Simulation summary

Compound	Method	C-H separation at the saddle point for the dissociating bond [Å]	TS H···O distance (bond formation) [Å]	Modulus of the imaginary harmonic frequency of the transition structure on a rigid slab [1/cm]	net atomic Bader charges summed over the adsorbate in the transition state [e]	E_ZPE(TS) − E_ZPE(IS) [eV]
the reaction CH2CH* + O* → CH2C* + OH* on Ir(100)	rev-vdW-DF2	1.37	1.20	1296	-0.80	-0.04